According to DFT-r2SCAN, Zr2NbGa [P4/mmm] has a lightness in the CIE L*a*b* color space of 77, a CIELAB red-green coordinate a* of 3, a b* (CIELAB color) of -3 and a metric chroma C*_ab of 5.
At the DFT-r2SCAN level, Zr4Fe5Al [P4/mmm] shows a lightness in the CIE L*a*b* color space of 78, a CIELAB red-green coordinate a* of 2, a b* (CIELAB color) of 0.00 and a metric chroma C*_ab of 2.